GeSb2Te4, sheet by PW91 (remark: doubtful) -> electron affinity (EA) 4.32 eV
HfZr2TiO8 (space group C222), +4.5% shear strain between [010] and [100] by PBEsol -> calculated direct band gap 2.997 eV
elpasolite Cs$_{2}$LiYCl$_{6}$ (space group #225), +2% strain along [110], no Poisson relaxation by PET-MAD-S 1.6 (machine-learned potential) -> energy relative to the unstrained structure 1.330 meV atom⁻¹, σ (uniaxial, tension positive) 0.720 GPa
Al2PAs (space group R3m) by LDA -> V/N 21.2 A^3/atom